First-principles data

Formula, System, Theory, r(Ga-Cl) (center to ligand) [Å], r(Ga-O) (center to ligand) [Å], ∠Cl–Ga–Cl [°], min ∠Cl-Ga-O [°], Largest ∠Cl–Ga–O [°], ∠O–Ga–O [°]
gaseous GaCl2(hfac)⁻, "doublet, anion of: dichloro(hexafluoroacetylacetonato)gallium", ωB97X-D3(BJ), 2.173, 1.857, 112, 110, 111, 102